Calculated properties

- Cd3(OH)6·2H2O in C2/m: r2SCAN+rVV10 magnetization M 0.00 μB/atom
- UWO6 in Fm-3m: r2SCAN magnetization M 0.00 μB/atom
- CaGdPd in P-62m: PBE magnetization M 2.54 μB/atom
- YNi2Si3 in I4/mmm: r2SCAN magnetization M 0.00 μB/atom
- YAl(BO3)2 in R-3: LDA magnetization M 0.00 μB/atom
- Ac2CuSiH3 in R3m: r2SCAN magnetization M 0.00 μB/atom
- ZrBi in Cmcm: r2SCAN magnetization M 0.00 μB/atom
- RuSn in P6/mmm: r2SCAN (remark: the magnetic order is undecided) magnetization M 0.00 μB/atom
- ScZnPO in R-3m: r2SCAN magnetization M 0.00 μB/atom
- AcRu2 in P6_3/mmc: PBE magnetization M 0.00 μB/atom
- Bi(IO3)2Cl in P-3: vdW-DF3-opt2 magnetization M 0.00 μB/atom
- LaIr2Al2 in P4/nmm: r2SCAN magnetization M 0.00 μB/atom